First-principles data

Formula; Symmetry; Case; Functional; Remark; Result
isolated Nb atom on a suspended pristine 1H-WS2 monolayer; -; -; rev-vdW-DF2 on r2SCAN+rVV10 geometries; the same calculation in r2SCAN+rVV10 missed its lab check; energy at the penetration transition state, referenced to the free atom 0.37 eV
gaseous Si(OMe)2(OPh); -; name: dimethoxo(phenoxo)silicon; ωB97M-V//ωB97X-D3(BJ); not checked against measurements; IE_ad 6.04 eV
elementary step SiClCH3* + * → SiCH3* + Cl* on Ru(0001); -; -; optB88-vdW//rev-vdW-DF2; not checked against measurements; reaction energy with each species adsorbed separately -0.70 eV
gas-phase reaction Ir(OAc)3 → Ir(OAc)2 + OAc; -; -; ωB97M(2)//PBE0-D3(BJ); not checked against measurements; bond dissociation enthalpy at 298 K 339.8 kJ/mol
gaseous WO2; -; name: tungsten dioxide; ωB97X-D3(BJ); -; "harmonic vibrational frequency of mode 1 of 3 (ascending order) 342 1/cm; harmonic vibrational frequency of mode 2 of 3 (ascending order) 1042 1/cm; harmonic vibrational frequency of mode 3 of 3 (ascending order) 1095 1/cm"
Zn2SiO4 with an amorphous structure; -; reaction Si-O + HF → Si-F + H-O of one molecule with one Si-O bond, site-averaged over 3 representative bonds; PBE0-D3(BJ) on r2SCAN+rVV10 geometries; "the same calculation in r2SCAN+rVV10 missed its lab check on reaction energies; a learned potential made the glass; the search is unsure in glasses with a metal; many such bonds gave no path; at some sites the attacked bond doesn't fully break"; energy of the product minus that of the free molecule plus the empty glass -0.14 eV
silicon (100)-(2×1) with a single hydrogen on each dimer atom; -; "etch step (*O)2(*SiH)SiF + HF(g) → (*O)2SiF2 + *SiH2 (HF breaking the Si-Si dimer bond; O inserted in two of its back bonds), 1.18 nm² surface cell"; RPBE//r2SCAN+rVV10; not checked against measurements; "pre-reaction adsorption energy, negative for a bound state -0.04 eV; ΔE_rxn (separated reactants → product) -1.43 eV"
first transition state in the aqueous cleavage of the B-O bond of B(OH)2-OSi(OH)3 (a cluster model of borosilicate glass) by NH2OH (by its O); -; "3 further explicit waters, etchant at 1 mol/L, associative path; at this point: B-O forms"; ωB97M-V/SMD//B3LYP-D4; -; "Wiberg bond order between the central B and the leaving O 0.90; central B atomic charge (IAO) 0.90 e; IAO charge q(O) of the leaving atom -0.89 e; Wiberg bond index of the forming B–O bond 0.22"
polar o-phase (Pca21) ZrO2 (001) film with 6 layers of metal ions and vacuum on both sides; -; polar axis c, 1×2 cell, with 2 × (OH⁻ added on the positive face and H⁺ added on the negative face), doped with 2 N for O and 1 O vacancy per 53 Å² cell, dopants in the outermost cation layer at the polarization's positive face; LDA on r2SCAN+rVV10 geometries; "not checked against measurements; includes a lasting rearrangement of the host; sensitive to the arrangement of H"; E_vac offset change vs. undoped film (P+ face minus P− face) 0.53 eV
monoclinic IGZO; P2/m; migration of the N interstitial, with its cations ordered, path: the lowest for long-range travel along one line, charge +3; PBEsol; not checked against measurements; activation energy for migration 0.89 eV
low-cristobalite SiO2 (101) facet terminated by single silanols at 4.9/nm²; -; adsorbed product of the step Sn-O-H* + HfCl4 → Sn-O-HfCl3* + HCl (earlier: SnCl4 binds at O-H and loses Cl as HCl, then H2O replaces the grafted group's Cl with OH, releasing HCl (three times)), adsorbate coverage of 0.61 per nm²; r2SCAN on r2SCAN+rVV10 geometries; the product may have lower forms; vacuum-level shift upon adsorption (vs. the adsorbate-free surface) 0.04 eV
the reaction AlH(N(CH3)3)* → Al(N(CH3)3)* + H* on Co(0001); -; -; r2SCAN+rVV10//rev-vdW-DF2; the same calculation in rev-vdW-DF2 missed its lab check; activation energy (Ea) relative to the adsorbed reactant state 0.05 eV